gas-phase reaction Ru(dmbd)(CO)2 + Si(NH2)4 → RuH(NHSi(NH2)3)(dmbd)(CO)2, second reactant: a molecular model of an amino group; surface modeled: silicon nitride; dmbd: 2,3-dimethylbutadiene by ωB97X-D3(BJ) (remark: the new group bends back onto the metal, which a surface may not allow) → zero-point contribution to the reaction enthalpy 3.1 kJ/mol